First-principles data

We ran r2SCAN meta-GGA on the 119Sn Mössbauer parameters of Ac2MnSnO6 (actinium manganese tin oxide) (space group C2/m) and found that its isomer shift against CaSnO3 or SnO2 (Sn) is 0.23 mm/s, its quadrupole splitting (Sn) is 0.12 mm/s, its field gradient Vzz (Sn) is -1.44 ×10²¹ V/m² and its field gradient's asymmetry (Sn) is 0.45.